DFT results

Q: What does rVV10 give for AlBNAs (P3m1) (remark: doubtful)?
A: The density of electronic states g(E) within roughly 0.2 eV on either side of the Fermi level is 0.175 states/eV per atom.

Task: estimate the GGA-PBE result for Sn$_2$CuCoHf$_2$ (P3m1) (remark: doubtful).
Answer: density of electronic states g(E) within roughly 0.2 eV on either side of the Fermi level 0.149 states/eV per atom

Task: estimate the GGA-PBE result for BiTiLaKO$_6$ (F$\bar{4}$3m).
Answer: density of electronic states g(E) within roughly 0.2 eV on either side of the Fermi level 0.195 states/eV per atom

Q: What does r²SCAN give for PtCoSi$_2$ (Pmc2$_1$)?
A: The density of electronic states g(E) within roughly 0.2 eV on either side of the Fermi level is 0.194 states/eV per atom.

Q: What does LDA give for IrCaSi$_3$ (I4mm)?
A: The density of electronic states g(E) within roughly 0.2 eV on either side of the Fermi level is 0.376 states/eV per atom.

Task: estimate the r²SCAN result for Sc$_2$PCl$_3$ (P4/mmm).
Answer: density of electronic states g(E) within roughly 0.2 eV on either side of the Fermi level 0.280 states/eV per atom

Q: What does GGA-PBE give for hcp Cu (P6$_3$/mmc) (external pressure of 9 GPa)?
A: The density of electronic states g(E) within roughly 0.2 eV on either side of the Fermi level is 0.320 states/eV per atom and the mean magnitude of the group velocity on the Fermi surface is 10.07 10⁵ m/s.

Q: What does GGA-PBE give for TaVCN (Pmm2) (-1.5% uniaxial strain along [100])?
A: The density of electronic states g(E) within roughly 0.2 eV on either side of the Fermi level is 0.670 states/eV per atom, the energy relative to the unstrained structure is 5.324 meV/atom and the stress along the uniaxial loading direction (positive for tension) is -11.25 GPa.

Q: What does GGA-PBEsol give for Cu$_3$Co (R$\bar{3}$m)?
A: The density of electronic states g(E) within roughly 0.2 eV on either side of the Fermi level is 0.657 states/eV per atom, the mean magnitude of the group velocity on the Fermi surface is 4.345 10⁵ m/s, the spin polarisation in the vicinity of the Fermi level is -49.61 %, the max. atomic spin moment m$_s$ is 1.495 Bohr magnetons, the direction-averaged ω$_p$ is 6.644 eV and the in-plane Drude plasma frequency is 6.794 eV.

Task: estimate the GGA-PBE result for Ti3CoSi3Ge (Pm).
Answer: density of electronic states g(E) within roughly 0.2 eV on either side of the Fermi level 0.612 states/eV per atom

Task: estimate the GGA-PBE result for TaVRe2 (P2/m).
Answer: density of electronic states g(E) within roughly 0.2 eV on either side of the Fermi level 0.581 states/eV per atom and mean magnitude of the group velocity on the Fermi surface 5.431 10⁵ m/s

Q: What does GGA-PBE give for Nb$_2$TaN$_3$ (P$\bar{3}$m1) (external pressure of 7.5 GPa)?
A: The density of electronic states g(E) within roughly 0.2 eV on either side of the Fermi level is 0.443 states/eV per atom.